crystal	symmetry	theory	formation energy [eV per atom]
monoclinic Co₃Cu₂Al	C2/m	SevenNet-0 (machine-learned potential)	-0.05
HfV3Al2C2	P3m1	DFT (PBEsol)	-0.54
tetragonal MgAg₂F₁₂	P-4m2	rev-vdW-DF2	-1.22
tetragonal MgHgZn₂S₄	I-42m	DFT (PBEsol)	-0.79
trigonal Sc₆S	P-31m	DFT (r2SCAN)	-0.54
rhombohedral Ag₃AuS₂	R32	DFT (PBEsol)	-0.02
PtZn3	I4/mmm	PET-OMat-S (machine-learned potential)	-0.40
LuCuSn2	P4/nmm	DFT (PBEsol)	-0.45
monoclinic AlGa₃Te₃Se	Cm	r²SCAN+D3(BJ)	-0.50
tetragonal Cs₂Ca₂PAs	P4mm	DFT (r2SCAN)	-1.02
Ti2Nb2CN	P3m1	PET-OMAD-S (machine-learned potential)	-0.92
LiMg3Hf4Co6	Pm	PET-OMat-S (machine-learned potential)	-0.05